Calculated properties

crystal & case & functional & remark & segregation energy from the fifth atomic layer to the surface layer (negative if favourable) [eV] & energy change on moving the solute from the fifth to the second atomic layer (negative if favourable) [eV] & ΔE_seg from the 5th to the 3rd atomic layer (negative favours segregation) [eV] & segregation energy E(L4) − E(L5) [eV] \\
\hline
clean GaN(11-20) & neutral Y atom on Ga's site, 1.14 nm² cell & ωB97M-V//r2SCAN+rVV10 & r2SCAN+rVV10 missed its lab check & -1.77 & -0.27 & -0.15 & 0.04 \\